We ran r2SCAN+rVV10 on monoclinic Ba2SrAs2 (P21/c) and found that its formation enthalpy is -1.29 eV atom⁻¹.
We ran r2SCAN on tetragonal TiWFe4BeSi (I41md) and found that its formation enthalpy is -0.17 eV atom⁻¹.
We ran r2SCAN on orthorhombic KBaVO4 (Pnma) and found that its formation enthalpy is -2.88 eV atom⁻¹.
When orthorhombic Ti2AgGa2Al3 (Pmmm) is calculated with r2SCAN, the formation enthalpy is -0.36 eV atom⁻¹.
When triclinic BiO(NO3) (P-1) is calculated with optB86b-vdW, the formation enthalpy is -0.83 eV atom⁻¹.
We ran r2SCAN+U on monoclinic Ni9MnO10 (C2/m) and found that its formation enthalpy is -1.30 eV atom⁻¹.
When rhombohedral AcAgO2 (R-3m) is calculated with r2SCAN, the formation enthalpy is -2.32 eV atom⁻¹.
When trigonal V2W (P-3m1) is calculated with r2SCAN, the formation enthalpy is -0.06 eV atom⁻¹.
We ran HSE06 on orthorhombic Sr4HfTi2O10 (Cmce) and found that its formation enthalpy is -3.27 eV atom⁻¹.
When triclinic ordered KTa0.5Nb0.5O3 (P-1) is calculated with r2SCAN, the formation enthalpy is -2.80 eV atom⁻¹.
When triclinic CrW2Mo2O15 (P-1) is calculated with r2SCAN+rVV10, the formation enthalpy is -2.08 eV atom⁻¹.
We ran r2SCAN+rVV10 on monoclinic Sr11YTi8O28 (Cm) and found that its formation enthalpy is -3.47 eV atom⁻¹.
When trigonal Ti3CdB5 (P-3m1) is calculated with r2SCAN, the formation enthalpy is -0.94 eV atom⁻¹.
When FeSbSe (P21/c) is calculated with r2SCAN+rVV10, the formation enthalpy is -0.17 eV atom⁻¹.
When rhombohedral CoAlO3 (R3c) is calculated with PBE0, the formation enthalpy is -2.23 eV atom⁻¹.
When hexagonal Na2TiMo3N6 (P63/mcm) is calculated with r2SCAN, the formation enthalpy is -0.88 eV atom⁻¹.
We ran r2SCAN on CaNiGe3 (I4mm) and found that its formation enthalpy is -0.44 eV atom⁻¹.
We ran r2SCAN on orthorhombic Rh5AgSn2 (Cmmm) and found that its formation enthalpy is -0.23 eV atom⁻¹.
We ran r2SCANh on Chevrel-phase MgMo3Se4 (P-1) and found that its formation enthalpy is -0.83 eV atom⁻¹.
When orthorhombic Mg5RhPd5Pb (Cmmm) is calculated with r2SCAN, the formation enthalpy is -0.58 eV atom⁻¹.
We ran r2SCAN on tetragonal EuAl4 (I4/mmm) and found that its formation enthalpy is -0.32 eV atom⁻¹.
We ran r2SCAN+rVV10 on triclinic GdSb17As6TeS35 (P1) and found that its formation enthalpy is -0.34 eV atom⁻¹.
We ran r2SCAN+U on triclinic LiMg7V15PO32 (P1) and found that its formation enthalpy is -2.64 eV atom⁻¹.
We ran r2SCAN on orthorhombic Pr2PdHfO7 (Imma) and found that its formation enthalpy is -2.89 eV atom⁻¹.